Calculated properties

[DD-RSH-CAM] 2H-MoTe2 (space group P63/mmc), vanadium replacing Mo (remark: this method missed its lab check on levels): zero phonon line (electron capture at charge 0) = 0.84 eV, relaxation energy (electron capture at charge 0) = 0.03 eV, emission peak if radiative (electron capture at charge 0) = 0.81 eV, emission width at 300 K (electron capture at charge 0) = 0.10 eV
[rev-vdW-DF2//r2SCAN+rVV10] amorphous Si3N4 with 4.3 NH2 and 4.3 NH per nm², etch step (*N)3Si(NH2) + HCl(g) → (*N)3SiCl + NH3(g) (HCl replacing NH2), at the Si that starts bonded to N at 1.73, N at 1.73, N at 1.79 and N at 1.79 Å, whose 1.73 Å bond breaks, 1.16 nm² cell (remark: r2SCAN+rVV10 missed its lab check on barriers; a higher saddle may lie on the way; a proton is already shared or passed in the adsorbed state; its edge-sharing tetrahedra may be unusually reactive; one patch of a glass that a learned potential made; one site of one small amorphous model; the saddle covers only a later part of the step; the surface is metastable, as it has a lower form): activation barrier (from the adsorbed state) = 1.13 eV
[G0W0@ωB97X-D3(BJ)//ωB97X-D3(BJ)] gaseous SO2F, name: fluorodioxosulfur (remark: not checked against measurements): binding energy of occupied level 1 (counted from the highest, with levels of like energy grouped) = 12.0 eV, binding energy of occupied level 2 (counted from the highest, with levels of like energy grouped) = 13.5 eV, binding energy of occupied level 3 (counted from the highest, with levels of like energy grouped) = 14.3 eV, binding energy of occupied level 4 (counted from the highest, with levels of like energy grouped) = 15.1 eV, binding energy of occupied level 5 (counted from the highest, with levels of like energy grouped) = 15.9 eV, binding energy of occupied level 6 (counted from the highest, with levels of like energy grouped) = 16.4 eV
[harmonic transition-state theory on optB88-vdW//rev-vdW-DF2] CH2C(CH2)NCHCH(ads) → CH2C(CH2)N(ads) + C2H2(ads) on NiSi(010) (Ni–Si termination, axis order b < a < c) (remark: the same calculation in rev-vdW-DF2 missed its lab check on barriers): log10 of the forward rate constant in s⁻¹ (200 °C) = 4.9, log10 of the forward rate constant in s⁻¹ (300 °C) = 6.3, log10 of the forward rate constant in s⁻¹ (400 °C) = 7.2, log10 of the backward rate constant in s⁻¹ (300 °C, per site at unit coverages) = 4.0
[PBEsol ΔSCF on r2SCAN+rVV10 geometries] clean GaN(10-10) slab, O atom (bonded to 3 Ga of the surface) of reacted W(CO)6 (split into C6O5W (on Ga and N) and O (on Ga)), coverage = 1.01/nm2 (remark: its lab check passed, but had no case like this; other products may be lower): core-level O 1s binding energy (from the vacuum level of the adsorbate-free surface, calibrated to one measured line) = 536.01 eV
[ωB97M-V/SMD//B3LYP-D4] cleavage of the Ta–O bond by H3PO4 in water for the TaO(OH)2-OTaO(OH)2 cluster model of Ta2O5, explicit solvation +1 H₂O, etchant 1 mol·L⁻¹, initial binding of the incoming group at the metal (remark: this method missed its lab check; in ωB97M-V/SMD it lies below a neighboring minimum, so is no barrier from that side; includes the metal's uptake of water; the metal may hold too few waters; forms with a further bridge, which can be much lower, were left out): Gibbs energy of the first transition state relative to the separated reactants (Ta-O forms, 25 °C) = -41.0 kJ/mol
[hybrid DFT (HSE06)] Si dangling bond back-bonded to three N atoms near the Si3N4/GaN(1-100) interface, d_int = 4.5 Å (in a-Si3N4, from interface #1) (remark: one site in one model; shallow levels aren't counted): stable charge across the gap of GaN = 1 e
[HSE06-D3//r2SCAN+rVV10] CHF3 adsorbate on chlorinated P2_1/c HfO2(-111), 2.3 terminal and 6.9 bridging Cl nm⁻², associative (non-dissociative) adsorption at 0.76 nm⁻² (remark: not checked against measurements): adsorption energy (negative if bound) = -0.23 eV